Computed values

- AlIr (Pm-3m), free-standing (111) slab, 0.43 nm thick,, 5 atomic layers, both faces Al-terminated, 300 K, current along [1-21]: PBEsol + non-self-consistent spin-orbit coupling on rescaled r²SCAN geometries (remark: not checked against measurements) ballistic conductance per width G/W at +0.2 eV relative to the Fermi level 1.83 G₀/nm
- TaN (P-6m2), free-standing (0001) slab, 0.72 nm thick,, 5 atomic layers, both faces Ta-terminated, with 6.7 F atoms/nm² adsorbed in an ordered layer on the top face, 300 K, current along [11-20]: PBEsol + non-self-consistent spin-orbit coupling on rescaled r²SCAN geometries (remark: not checked against measurements; functionals differ widely on its moments) ballistic conductance per width G/W at -0.2 eV relative to the Fermi level 5.39 G₀/nm, ballistic conductance per width G/W at -0.1 eV relative to the Fermi level 4.92 G₀/nm, ballistic conductance per width G/W at +0.1 eV relative to the Fermi level 3.62 G₀/nm, ballistic conductance per width G/W at +0.2 eV relative to the Fermi level 2.87 G₀/nm